DFT results

At the GGA-PBEsol level, the point defect V_Zn^0 in ScZnCrO4 (Imma) (28-atom cell) shows a total spin moment per cell of 0.003 μB and a highest spin moment of any atom of 2.022 μB.

At the TM level, the point defect F_i^0 in MgScAlO4 (Imma) (28-atom cell) shows a total spin moment per cell of 1 μB and a highest spin moment of any atom of 0.414 μB.

At the GGA-PBEsol level, the point defect W_V in indium vanadate-V (1 in 4) shows a total spin moment per cell of 1 μB and a highest spin moment of any atom of 0.279 μB.

At the r²SCAN level, the point defect Cu_Cd (site 2 of 2) in CdZnO2 (Cm) (12.5% Cu) shows a total spin moment per cell of 1.001 μB and a highest spin moment of any atom of 0.649 μB.

At the r²SCAN level, the point defect In_Cd (next to 3 S and 1 Te) in MgCd2STe2 (P3m1) (1 in 8) (remark: doubtful: the moment doesn't fit the electron count, so bands are partly filled on this k-mesh) shows a total spin moment per cell of 0.556 μB and a highest spin moment of any atom of 0.135 μB.

According to r2SCAN+D4, the point defect P_Cu^0 (site 2 of 2) in MgCu2P2O8 (P1) (26-atom cell) has a total spin moment per cell of 0.000 μB and a highest spin moment of any atom of 0.703 μB.

According to LDA, the point defect V_Ga^0 in BiGaO3 (P2_1/c) (40-atom cell) has a total spin moment per cell of 1 μB and a highest spin moment of any atom of 0.179 μB.

According to r²SCAN, the point defect V_Ba^0 in BaSrSi (F-43m) (24-atom cell) (remark: doubtful: the moment doesn't fit the electron count, so bands are partly filled on this k-mesh) has a total spin moment per cell of 0.667 μB and a highest spin moment of any atom of 0.066 μB.